Computed values

1. Zr2SiSb3 (space group P4/nmm): r²SCAN+rVV10 calculated band gap 0.00 eV